Relaxed structures from a DFT study of P on N's site in Al7BN8 (Cm)

They can include metastable forms and reference structures, such as a clean host or a free molecule. Learned potentials proposed many of the starting structures, and made any amorphous part.

A periodic cell (Al42B6N47P, charge -1, atomic moments summing to 0.4 μB), relaxed in r2SCAN with forces of up to 0.23 eV/Å left:
96
Lattice="9.7657 0 0.0055 4.8829 -9.1373 0.0027 -0.0177 0 -10.5579" pbc="T T T"
Al 4.874 -9.136 -10.532
N 7.982 -9.132 -10.511
N 8.002 -3.065 -10.533
Al 4.973 -0.008 -10.539
N 5.487 -7.582 -9.683
N 10.368 -7.596 -9.67
Al 12.23 -7.576 -9.72
Al 2.486 -4.596 -9.683
N 5.479 -1.55 -9.651
Al 7.338 -1.573 -9.669
N 10.363 -1.547 -9.67
Al 7.375 -7.631 -9.627
N 10.368 -4.611 -9.642
N 5.486 -4.526 -9.635
Al 7.366 -4.549 -9.641
Al 2.487 -1.492 -9.617
Al 4.8 -7.375 -7.974
Al 9.686 -1.754 -7.959
Al 9.913 -7.624 -7.871
N 12.712 -7.442 -7.868
N 3.033 -4.667 -7.851
Al 9.829 -4.614 -7.864
Al 4.943 -4.525 -7.858
Al 5.028 -1.512 -7.854
N 8.021 -7.726 -7.802
N 7.917 -4.461 -7.804
N 7.831 -1.707 -7.814
N 3.138 -1.412 -7.792
P 5.663 -9.133 -7.021
N 10.479 -9.132 -6.989
Al 12.33 -9.121 -6.964
Al 7.381 -6.108 -6.981
N 10.578 -6.094 -7.017
B 12.193 -6.078 -7.036
N 5.536 -6.019 -6.995
B 7.31 -3.058 -6.986
N 10.423 -3.12 -7.001
Al 2.504 -3.047 -6.983
N 5.703 -3.042 -6.992
B 2.715 -0.005 -6.992
N 12.74 -6.093 -5.526
N 7.874 -3.042 -5.398
N 3.094 -0.005 -5.379
Al 9.856 -9.13 -5.251
Al 4.859 -6.097 -5.256
N 8.01 -6.099 -5.253
Al 9.893 -6.092 -5.256
Al 9.781 -3.047 -5.269
N 12.807 -9.11 -5.171
N 3.113 -3.065 -5.244
Al 4.988 -3.048 -5.248
Al 9.755 0.001 -5
Al 7.394 -7.599 -4.356
N 5.502 -4.581 -4.365
Al 7.376 -4.604 -4.368
N 10.387 -4.552 -4.36
Al 2.505 -1.552 -4.359
N 5.508 -7.573 -4.288
N 10.391 -7.613 -4.334
Al 12.274 -7.54 -4.288
Al 2.523 -4.608 -4.334
N 10.377 -1.574 -4.28
N 5.492 -1.52 -4.334
Al 7.354 -1.511 -4.33
Al 9.855 -7.609 -2.565
Al 4.91 -4.579 -2.602
Al 9.859 -4.584 -2.588
Al 4.94 -1.545 -2.564
Al 4.913 -7.578 -2.536
N 7.936 -7.485 -2.504
N 7.936 -4.707 -2.524
N 3.015 -4.308 -2.468
N 3.032 -1.604 -2.51
Al 9.834 -1.524 -2.516
N 7.921 -1.448 -2.498
N 12.779 -7.872 -2.432
Al 12.311 -6.081 -1.815
N 5.532 -9.119 -1.699
Al 7.371 -9.115 -1.688
N 5.738 -6.064 -1.733
B 7.355 -6.089 -1.726
N 10.451 -6.09 -1.725
N 5.535 -3.067 -1.721
Al 7.373 -3.083 -1.702
N 10.584 -3.051 -1.726
B 2.455 -3.012 -1.708
N 5.692 -0.025 -1.722
B 7.339 -0.042 -1.694
N 7.885 -6.089 -0.114
N 2.983 -3.021 -0.101
N 7.874 -0.031 -0.087
Al 9.778 -6.097 -0.021
N 12.91 -6.078 -0.032
Al 5.019 -6.049 -0.019
Al 9.896 -3.081 -0.004
Al 4.872 -3.042 -0.009

A periodic cell (Al42B6N47P, charge +1, atomic moments summing to 0.6 μB), relaxed in r2SCAN with forces of up to 0.12 eV/Å left:
96
Lattice="9.7657 0 0.0055 4.8829 -9.1373 0.0027 -0.0177 0 -10.5579" pbc="T T T"
Al 5.014 -6.063 -10.548
N 12.906 -6.094 -10.534
N 8.02 -3.057 -10.543
Al -0.011 -0.012 -10.537
N 3.112 -0.005 -10.523
Al 4.987 -0.004 -10.543
N 10.367 -7.593 -9.657
Al 12.222 -7.585 -9.688
N 5.485 -1.551 -9.663
Al 7.339 -1.566 -9.693
N 10.377 -1.546 -9.665
N 5.492 -7.626 -9.616
Al 7.397 -7.642 -9.629
Al 2.487 -4.607 -9.649
N 10.371 -4.615 -9.634
N 5.489 -4.53 -9.628
Al 7.371 -4.539 -9.645
Al 2.507 -1.51 -9.641
Al 9.665 -1.806 -7.981
Al 9.918 -7.621 -7.861
Al 4.763 -7.312 -7.943
Al 9.833 -4.619 -7.857
Al 4.95 -4.514 -7.853
Al 5.036 -1.518 -7.867
N 8.025 -7.725 -7.804
N 12.706 -7.448 -7.817
N 3.036 -4.69 -7.807
N 7.92 -4.455 -7.805
N 7.827 -1.701 -7.829
N 3.149 -1.419 -7.812
P 0.837 -0.022 -7.073
Al 7.39 -6.1 -6.984
N 10.588 -6.091 -6.99
B 12.183 -6.066 -6.981
N 5.543 -6.009 -6.981
B 7.303 -3.07 -6.991
N 10.425 -3.118 -6.995
Al 2.507 -3.04 -6.992
N 5.706 -3.042 -6.991
B 2.76 -0.006 -7.029
N 5.579 -0.001 -6.992
Al 7.414 -0.009 -6.984
N 7.944 -9.136 -5.392
N 12.747 -6.091 -5.394
N 7.865 -3.042 -5.4
Al 9.831 -9.134 -5.262
Al 4.88 -6.071 -5.261
N 8.001 -6.092 -5.254
N 3.118 -3.041 -5.26
Al 9.761 -3.049 -5.277
N 12.809 -9.132 -5.206
Al 9.872 -6.085 -5.247
Al 4.992 -3.044 -5.248
Al 14.603 -9.1 -4.968
Al 7.396 -7.585 -4.359
Al 7.372 -4.6 -4.366
Al 2.488 -4.531 -4.37
N 10.375 -4.542 -4.356
Al 2.516 -1.544 -4.368
N 5.501 -7.554 -4.3
N 10.364 -7.618 -4.337
Al 12.22 -7.61 -4.337
N 5.494 -4.58 -4.348
N 5.484 -1.51 -4.34
Al 7.342 -1.522 -4.342
N 10.382 -1.543 -4.335
Al 9.832 -7.604 -2.564
Al 9.835 -4.59 -2.586
Al 4.955 -4.549 -2.579
Al 4.95 -1.533 -2.567
N 12.807 -7.738 -2.508
Al 4.957 -7.601 -2.522
N 7.92 -7.494 -2.509
N 7.922 -4.702 -2.522
N 3.042 -4.443 -2.527
N 3.035 -1.647 -2.517
Al 9.843 -1.526 -2.537
N 7.929 -1.403 -2.514
N 5.541 -9.134 -1.698
N 5.718 -6.073 -1.724
B 7.344 -6.091 -1.718
N 10.429 -6.091 -1.713
Al 12.268 -6.082 -1.699
B 2.461 -3.055 -1.729
Al 7.384 -3.059 -1.705
N 10.601 -3.063 -1.75
N 5.546 -3.045 -1.714
Al 2.5 -0.002 -1.693
N 5.711 0.001 -1.736
B 7.34 -0.002 -1.719
N 7.865 -6.094 -0.117
N 2.984 -3.058 -0.127
N 7.878 -0.005 -0.116
Al 9.76 -6.099 -0.006
Al 9.914 -3.089 -0.013
Al 4.878 -3.047 -0.008

A periodic cell (Al42B6N47P, charge +3, atomic moments summing to 0.6 μB), relaxed in r2SCAN with forces of up to 0.22 eV/Å left:
96
Lattice="9.7657 0 0.0055 4.8829 -9.1373 0.0027 -0.0177 0 -10.5579" pbc="T T T"
Al 5.009 -6.068 -10.553
Al 4.828 -3.056 -10.55
N 12.901 -6.068 -10.534
N 8 -3.058 -10.54
N 3.095 -0.004 -10.508
Al 4.962 -0.008 -10.53
Al 7.336 -1.471 -9.898
Al 12.229 -7.566 -9.707
Al 2.462 -4.591 -9.652
N 5.457 -1.565 -9.658
N 10.285 -1.564 -9.728
Al 2.381 -1.478 -9.705
N 5.504 -7.649 -9.641
Al 7.399 -7.64 -9.626
N 10.368 -7.603 -9.643
N 10.338 -4.617 -9.625
N 5.471 -4.54 -9.608
Al 7.341 -4.533 -9.637
Al 9.427 -1.901 -8.111
N 7.719 -1.335 -8.068
Al 4.829 -7.387 -7.978
Al 9.94 -7.633 -7.859
Al 9.834 -4.668 -7.85
Al 4.899 -4.561 -7.855
Al 5.832 -1.592 -7.868
N 12.76 -7.365 -7.817
N 3.003 -4.606 -7.801
N 8.038 -7.692 -7.742
N 7.901 -4.482 -7.733
N 2.486 -1.077 -7.636
P 0.956 -0.335 -7.223
Al 12.326 -8.981 -6.988
N 5.54 -6.077 -6.986
N 10.607 -6.111 -6.979
B 12.202 -6.038 -6.963
N 10.301 -3.115 -7.028
Al 2.372 -3.026 -6.954
N 5.572 -0.019 -6.969
B 7.822 -8.937 -6.862
Al 7.38 -6.134 -6.925
N 5.774 -3.178 -6.92
B 7.242 -3.507 -6.726
N 12.757 -6.069 -5.407
N 7.854 -3.124 -5.381
N 7.985 -9.072 -5.346
N 12.892 -9.131 -5.254
Al 4.88 -6.085 -5.257
Al 9.755 -3.082 -5.271
N 3.111 -3.01 -5.286
N 8.016 -6.092 -5.218
Al 9.894 -6.098 -5.231
Al 4.972 -3.052 -5.212
Al 4.988 0 -5.227
Al 4.935 -9.126 -5.026
N 10.389 -4.551 -4.36
Al 2.495 -4.522 -4.363
N 10.403 -1.571 -4.367
Al 7.366 -1.52 -4.363
N 5.527 -7.571 -4.332
Al 7.413 -7.561 -4.297
N 10.404 -7.625 -4.33
Al 12.261 -7.603 -4.349
Al 7.357 -4.651 -4.28
N 5.482 -4.596 -4.332
Al 2.531 -1.532 -4.348
N 5.507 -1.522 -4.341
Al 9.853 -7.601 -2.553
Al 4.947 -4.552 -2.556
Al 9.847 -4.601 -2.588
Al 4.967 -1.534 -2.556
Al 9.844 -1.531 -2.564
N 12.814 -7.717 -2.541
Al 4.962 -7.603 -2.547
N 7.937 -7.48 -2.475
N 7.933 -4.721 -2.488
N 3.04 -4.415 -2.524
N 3.048 -1.641 -2.517
N 7.934 -1.422 -2.548
B 12.226 -9.082 -1.752
N 10.601 -3.065 -1.777
Al 7.388 -9.134 -1.696
N 10.59 -9.133 -1.729
N 5.72 -6.083 -1.725
B 7.347 -6.1 -1.692
N 10.439 -6.09 -1.702
Al 12.274 -6.068 -1.706
Al 7.38 -3.074 -1.719
B 2.451 -3.049 -1.746
N 5.542 -3.048 -1.694
N 0.668 -0.002 -1.74
N 12.755 -9.071 -0.228
N 7.862 -6.092 -0.08
Al 9.893 -3.119 -0.062
N 2.954 -3.036 -0.099
Al 9.756 -6.106 -0.004
Al 9.755 -0.003 -0.034

A periodic cell (Al42B6N47P, charge +6), relaxed in r2SCAN with forces of up to 0.26 eV/Å left:
96
Lattice="9.7657 0 0.0055 4.8829 -9.1373 0.0027 -0.0177 0 -10.5579" pbc="T T T"
N 7.993 -3.009 -10.551
Al 4.965 -6.078 -10.537
N 12.876 -6.13 -10.548
Al 9.848 -3.058 -10.534
Al 4.968 0.001 -10.531
N 5.48 -7.669 -9.676
Al 7.369 -7.632 -9.7
N 10.344 -7.579 -9.67
Al 12.204 -7.607 -9.686
N 5.461 -1.557 -9.674
Al 2.488 -1.506 -9.702
Al 7.321 -1.532 -9.689
N 10.365 -1.468 -9.674
Al 12.241 -4.669 -9.604
N 5.485 -4.551 -9.638
N 10.368 -4.585 -9.635
Al 7.359 -4.469 -9.605
Al 4.811 -7.42 -7.999
Al 9.695 -1.715 -7.997
N 7.969 -7.776 -7.867
Al 9.932 -7.588 -7.888
Al 4.955 -4.576 -7.872
Al 9.838 -4.56 -7.869
Al 5.05 -1.548 -7.892
N 3.086 -1.363 -7.869
N 12.76 -7.496 -7.814
N 3.041 -4.716 -7.798
N 7.925 -4.423 -7.794
N 7.877 -1.642 -7.818
B 3.01 -0.001 -7.176
N 10.49 -9.136 -7.036
N 5.553 -6.129 -7.01
Al 7.397 -6.086 -7.032
N 10.599 -6.055 -7.019
B 12.194 -6.032 -6.986
Al 2.514 -3.053 -7.034
N 5.714 -3.08 -7.022
B 7.312 -3.107 -6.988
N 10.436 -3.006 -7.008
Al 7.43 -0.001 -7.014
N 3.085 -0.001 -5.672
N 12.728 -6.081 -5.402
N 7.845 -3.057 -5.405
P 0.106 0.001 -5.422
Al 4.844 -6.114 -5.316
N 8.019 -6.056 -5.311
Al 9.89 -6.029 -5.289
N 3.137 -3.08 -5.314
Al 5.008 -3.108 -5.292
Al 9.727 -3.024 -5.314
Al 4.974 0.001 -5.345
N 8.159 -0.001 -5.146
Al 7.547 -7.658 -4.64
Al 2.663 -1.48 -4.642
N 5.496 -7.781 -4.478
N 10.376 -1.356 -4.476
N 10.33 -7.621 -4.426
Al 12.167 -7.558 -4.396
N 5.477 -4.666 -4.354
Al 7.362 -4.618 -4.357
Al 2.479 -4.519 -4.36
N 10.36 -4.471 -4.351
Al 7.283 -1.581 -4.398
N 5.447 -1.516 -4.429
Al 8.956 -0.001 -3.003
N 7.851 -7.667 -2.806
N 2.967 -1.467 -2.81
Al 4.885 -1.534 -2.652
N 12.675 -7.811 -2.581
Al 9.77 -7.603 -2.649
Al 5.996 -7.436 -2.625
Al 9.816 -4.616 -2.584
Al 4.932 -4.521 -2.587
Al 1.114 -1.701 -2.628
N 7.789 -1.326 -2.58
N 7.916 -4.609 -2.466
N 3.032 -4.53 -2.468
N 0.695 0 -1.859
Al 7.59 -9.135 -1.755
N 10.395 -6.136 -1.756
N 5.511 -3 -1.759
N 5.553 0.001 -1.758
Al 12.251 -6.211 -1.709
N 5.811 -5.925 -1.668
N 10.694 -3.21 -1.665
Al 7.367 -2.928 -1.712
B 7.115 -0.004 -1.694
B 7.294 -5.596 -1.47
B 2.41 -3.543 -1.473
N 7.804 -0.001 -0.187
N 7.875 -6 -0.125
N 2.992 -3.138 -0.128
Al 9.719 0 -0.077
Al 9.783 -6.072 -0.02
Al 4.9 -3.065 -0.023
N 3.116 0 -0.02

A periodic cell (Al42B6N47P, charge +5, atomic moments summing to 0.6 μB), relaxed in r2SCAN with forces of up to 0.18 eV/Å left:
96
Lattice="9.7657 0 0.0055 4.8829 -9.1373 0.0027 -0.0177 0 -10.5579" pbc="T T T"
Al 4.847 -3.131 -10.515
N 8.002 -3.105 -10.535
N 3.15 -0.075 -10.543
Al 5.012 -0.072 -10.532
N 13 -6.134 -10.347
Al 12.248 -7.733 -9.755
Al 7.48 -4.698 -9.817
N 10.29 -4.654 -9.652
Al 12.123 -4.59 -9.656
Al 7.333 -1.631 -9.67
N 10.388 -1.58 -9.675
Al 2.507 -1.544 -9.66
Al 7.474 -7.746 -9.634
N 10.402 -7.64 -9.604
N 5.48 -1.622 -9.607
N 5.552 -7.773 -9.517
N 5.487 -4.662 -9.536
Al 4.113 -5.955 -8.274
P 4.967 -8.329 -8.013
N 13.132 -7.786 -8.026
N 7.874 -4.863 -8
Al 9.713 -1.687 -7.993
Al 9.725 -4.602 -7.88
Al 4.997 -1.485 -7.854
N 7.983 -7.909 -7.768
Al 9.898 -7.599 -7.832
Al 6.066 -4.395 -7.781
N 3.067 -1.4 -7.763
N 2.824 -4.761 -7.746
N 7.87 -1.653 -7.732
N 10.465 -9.099 -6.974
Al 12.284 -9.106 -6.96
Al 7.36 -6.344 -6.967
N 5.495 -5.996 -7.033
N 10.377 -3.053 -7.02
Al 2.478 -3.035 -6.962
B 2.988 -0.073 -6.985
N 10.523 -6.057 -6.925
N 5.806 -2.86 -6.864
B 11.94 -5.693 -6.684
B 7.265 -2.561 -6.664
N 3.019 -0.014 -5.46
N 12.676 -6.019 -5.388
N 7.877 -2.95 -5.351
N 7.963 -6.099 -5.266
Al 4.846 -6.033 -5.303
Al 9.774 -3.023 -5.266
Al 9.833 -9.125 -5.221
N 12.858 -9.09 -5.23
Al 9.81 -6.081 -5.17
N 3.103 -3.05 -5.248
Al 4.958 -3.029 -5.179
Al 4.9 -9.092 -5.074
Al 7.379 -7.587 -4.36
N 5.488 -7.545 -4.397
N 5.483 -4.578 -4.352
Al 7.356 -4.599 -4.358
Al 2.518 -1.552 -4.359
N 10.403 -1.505 -4.394
N 10.365 -7.618 -4.324
Al 12.219 -7.588 -4.314
Al 2.458 -4.487 -4.275
N 10.346 -4.521 -4.338
N 5.479 -1.489 -4.302
Al 7.346 -1.444 -4.268
Al 4.953 -7.642 -2.59
N 7.937 -7.541 -2.55
Al 4.965 -4.576 -2.569
Al 9.834 -4.615 -2.557
Al 9.863 -1.542 -2.58
N 12.819 -7.746 -2.489
Al 9.86 -7.642 -2.544
N 7.923 -4.745 -2.524
N 3.05 -4.465 -2.467
N 3.034 -1.693 -2.516
Al 4.946 -1.573 -2.521
N 7.944 -1.417 -2.5
B 7.373 -6.18 -1.784
N 5.73 -6.138 -1.769
N 10.602 -3.072 -1.754
N 10.472 -6.123 -1.686
B 2.457 -3.073 -1.723
N 5.546 -3.093 -1.664
Al 7.383 -3.083 -1.714
B 7.347 -0.067 -1.718
N 0.681 -0.01 -1.739
Al 2.522 -0.039 -1.713
N 5.728 -0.038 -1.712
Al 12.313 -6.107 -1.647
N 7.856 -6.242 -0.205
N 7.885 -0.097 -0.154
N 2.975 -3.105 -0.083
Al 9.768 -0.121 -0.06
Al 5.164 -6.165 -0.042
Al 9.768 -6.171 -0.014
Al 9.891 -3.112 -0.032

A periodic cell (Al42B6N47P, charge +3, atomic moments summing to 0.6 μB), relaxed in r2SCAN with forces of up to 0.23 eV/Å left:
96
Lattice="9.7657 0 0.0055 4.8829 -9.1373 0.0027 -0.0177 0 -10.5579" pbc="T T T"
N 8.016 -3.105 -10.552
Al 4.853 -3.115 -10.521
N 3.138 -0.05 -10.534
Al 0.014 -0.033 -10.55
Al 5.006 -0.047 -10.525
N 12.979 -6.143 -10.386
Al 7.478 -4.695 -9.837
Al 12.302 -7.755 -9.712
N 10.321 -4.647 -9.659
Al 7.339 -1.635 -9.673
N 10.382 -1.588 -9.707
Al 2.486 -1.533 -9.665
Al 7.387 -7.71 -9.642
N 5.52 -7.629 -9.597
N 10.44 -7.636 -9.604
N 5.527 -4.619 -9.581
Al 12.169 -4.625 -9.634
N 5.479 -1.605 -9.622
Al 4.23 -6.193 -8.232
N 13.143 -7.869 -7.957
N 7.873 -4.864 -8.019
Al 9.707 -1.68 -8.003
Al 9.727 -4.612 -7.897
Al 4.995 -1.483 -7.865
N 8.007 -7.902 -7.783
Al 9.916 -7.608 -7.84
N 2.901 -4.837 -7.76
Al 6.034 -4.379 -7.808
N 7.833 -1.723 -7.755
N 3.068 -1.403 -7.77
P 5.01 -8.579 -7.554
N 10.461 -9.111 -6.971
Al 7.35 -6.344 -6.978
N 5.536 -5.909 -6.981
Al 2.493 -3.072 -6.985
N 10.389 -3.078 -7.042
B 2.978 -0.061 -7
N 10.542 -6.061 -6.931
N 5.776 -2.858 -6.861
Al 7.409 -0.022 -6.937
B 11.977 -5.723 -6.708
B 7.24 -2.584 -6.684
N 3.018 -0.011 -5.47
N 12.675 -6.024 -5.377
N 7.863 -2.952 -5.362
N 7.963 -6.096 -5.269
Al 4.855 -6.029 -5.293
N 3.085 -3.05 -5.254
Al 9.771 -2.996 -5.291
Al 9.831 -9.121 -5.223
N 12.79 -9.1 -5.174
Al 4.877 -9.041 -5.208
Al 9.81 -6.076 -5.185
Al 4.942 -3.03 -5.181
Al 7.354 -7.585 -4.368
N 5.47 -7.535 -4.364
Al 7.348 -4.593 -4.371
N 10.34 -4.507 -4.358
Al 2.488 -1.539 -4.376
N 10.377 -1.469 -4.413
N 10.35 -7.607 -4.323
Al 12.208 -7.593 -4.298
N 5.477 -4.564 -4.341
Al 2.452 -4.493 -4.282
N 5.463 -1.492 -4.302
Al 7.334 -1.448 -4.256
Al 4.955 -7.641 -2.58
N 7.931 -7.536 -2.558
Al 4.965 -4.562 -2.569
Al 9.834 -4.605 -2.573
Al 9.858 -1.512 -2.59
N 12.815 -7.743 -2.478
Al 9.847 -7.632 -2.546
N 7.928 -4.728 -2.544
N 3.048 -4.465 -2.473
N 3.023 -1.681 -2.52
Al 4.933 -1.559 -2.526
N 7.937 -1.419 -2.493
B 7.375 -6.166 -1.783
N 5.735 -6.11 -1.787
N 10.602 -3.066 -1.777
N 10.466 -6.113 -1.704
B 2.449 -3.073 -1.73
N 5.543 -3.072 -1.673
Al 7.383 -3.078 -1.718
B 7.354 -0.061 -1.701
N 0.67 -0.005 -1.717
Al 2.505 -0.026 -1.707
N 5.717 -0.028 -1.711
Al 12.304 -6.114 -1.639
N 7.903 -6.222 -0.228
N 7.892 -0.105 -0.152
Al 5.14 -6.132 -0.064
N 2.982 -3.105 -0.078
Al 9.796 -6.168 -0.013
Al 9.908 -3.105 -0.046

A periodic cell (Al42B6N47P, charge +6), relaxed in r2SCAN with forces of up to 0.31 eV/Å left:
96
Lattice="9.7657 0 0.0055 4.8829 -9.1373 0.0027 -0.0177 0 -10.5579" pbc="T T T"
Al 4.834 -3.123 -10.523
N 7.986 -3.087 -10.526
N 3.149 -0.069 -10.542
Al 5.013 -0.071 -10.534
N 13.002 -6.095 -10.34
Al 12.243 -7.718 -9.761
Al 7.496 -4.689 -9.822
Al 12.054 -4.543 -9.694
Al 7.33 -1.609 -9.664
Al 7.486 -7.739 -9.644
N 10.402 -7.632 -9.611
N 10.235 -4.628 -9.644
N 5.48 -1.625 -9.612
Al 2.501 -1.518 -9.639
N 10.367 -1.518 -9.601
N 5.556 -7.706 -9.493
N 5.453 -4.68 -9.516
Al 4.011 -5.857 -8.482
N 13.149 -7.732 -8.038
N 7.844 -4.901 -7.988
P 5.049 -7.945 -7.889
Al 9.718 -4.614 -7.859
Al 9.715 -1.711 -7.935
Al 5.011 -1.509 -7.856
N 8.013 -7.942 -7.781
Al 9.929 -7.626 -7.837
Al 6.057 -4.457 -7.79
N 3.08 -1.412 -7.756
N 2.812 -4.737 -7.748
N 7.887 -1.64 -7.713
N 5.458 -6.334 -7.162
N 10.492 -9.123 -6.975
Al 12.318 -9.081 -6.963
Al 7.456 -6.397 -6.965
N 10.377 -3.074 -6.991
B 3.002 -0.097 -6.981
N 10.524 -6.067 -6.925
Al 2.478 -3.029 -6.947
N 5.817 -2.919 -6.883
B 11.946 -5.704 -6.697
B 7.272 -2.572 -6.659
N 3.028 -0.028 -5.464
N 12.674 -6.03 -5.404
N 7.876 -2.957 -5.351
Al 4.82 -6.104 -5.314
N 7.962 -6.109 -5.264
N 12.858 -9.092 -5.222
Al 9.82 -6.093 -5.159
N 3.105 -3.059 -5.242
Al 4.957 -3.046 -5.189
Al 9.773 -3.033 -5.239
Al 4.961 -0.002 -5.226
Al 4.891 -9.131 -5.05
N 5.496 -7.579 -4.407
Al 7.389 -7.609 -4.359
N 5.479 -4.628 -4.417
Al 7.357 -4.607 -4.362
Al 2.526 -1.56 -4.35
N 10.41 -1.525 -4.366
N 10.364 -7.631 -4.321
Al 12.212 -7.596 -4.305
Al 2.455 -4.495 -4.274
N 10.345 -4.533 -4.329
N 5.483 -1.511 -4.309
Al 7.345 -1.448 -4.262
Al 4.955 -7.651 -2.594
N 7.941 -7.537 -2.551
Al 4.961 -4.578 -2.604
Al 9.862 -1.532 -2.553
N 12.823 -7.737 -2.485
Al 9.864 -7.642 -2.539
N 7.923 -4.741 -2.53
Al 9.837 -4.607 -2.545
N 3.051 -4.459 -2.471
N 3.033 -1.688 -2.508
Al 4.945 -1.575 -2.526
N 7.943 -1.413 -2.491
B 7.38 -6.172 -1.809
N 5.735 -6.132 -1.813
N 5.562 -9.136 -1.702
N 10.472 -6.118 -1.68
Al 12.311 -6.098 -1.656
B 2.451 -3.052 -1.721
N 5.538 -3.106 -1.673
Al 7.375 -3.081 -1.714
N 10.594 -3.059 -1.727
B 7.345 -0.067 -1.713
Al 2.522 -0.033 -1.711
N 5.729 -0.042 -1.712
N 7.845 -6.23 -0.212
Al 5.212 -6.16 -0.09
N 2.956 -3.077 -0.082
N 7.887 -0.08 -0.148
Al 9.76 -6.166 -0.018
Al 9.868 -3.06 -0.009
Al 9.766 -0.072 -0.018
